Calculated properties

* tetragonal Ge1 Sc2 Te4 (I-4m2, no. 119): r²SCAN calculated band gap 0.48 eV
* (11-20) trigonal Ag1 Se2 Y1 surface (P-3m1, no. 164), 4.0 Å thick film: HSE calculated band gap 2.38 eV
* Mg2CdZn2Se5 (I-4m2), (100) surface, 6.2 Å film: HSE calculated band gap 2.71 eV
* Ga3NAsSb (Imm2), (010) surface, 7.8 Å film: GGA-PBEsol calculated band gap 0.00 eV